Crystal; Space group; Functional; Result
AlSiTe3; P-31m; r2SCAN+rVV10; "ρ 4.99 g cm⁻³; formation energy with respect to competing phases -15 meV/atom; E_coh 3.54 eV per atom"
E-phase TiNiSi; -; r2SCAN; "ρ 5.75 g cm⁻³; formation energy with respect to competing phases -81 meV/atom; E_coh 5.54 eV per atom; density of states at the Fermi energy 0.12 per eV per atom"